Computed values

## Cs2PdS2 (Cmc2_1)
r²SCAN results
computed bandgap energy: 1.28 eV

## Sc3PdGa2, (101) film, film thickness ~9 Å, {310}-oriented with respect to the parent cubic axes, In in place of the outermost Ga
vdW-DF-cx results
electronic density of states near the Fermi level (within about 0.2 eV): 0.838 states/eV per atom

## YSiTe3 (P-31m), substitutional phosphorus on the tellurium site, substituted fraction x = 1/18
HSE06+D3(BJ) results
computed width of the largest electronic gap close to EF: 1.301 eV
computed HOMO-LUMO gap: 0.000 eV

## ordered SnPtS3.5Te0.5 (Cm), neutral sulfur monovacancy (site 5 of 5), 24 atoms per supercell, pure elements as reference
PBEsol results
ΔEf: 2.05 eV

## In2GeTe (I-42d), substitutional tin on the germanium site, substituted fraction x = 1/8
r²SCAN results
a-axis lattice constant: 6.428 Å
lattice parameter c: 12.87 Å
doped-site bond distance d_avg, averaged over the 4 nearest neighbours: 2.763 Å
ΔV_atom/V_atom: 1.425 %

## Y2GaSnGe (P2_1/m), substitutional cadmium on the gallium site, substituted fraction x = 1/6
PET-OMAD-S (machine-learned potential) results
substitution energy E_sub: 0.82 eV

## ordered Sn0.5Si0.5O2 (Cmmm)
r²SCAN results
formation enthalpy: -2.27 eV atom⁻¹

## RbTlO (C2/m), (1 1 0) surface, 10.6 Å thick
HISS+SOC results
E_vac − E_CBM: 1.12 eV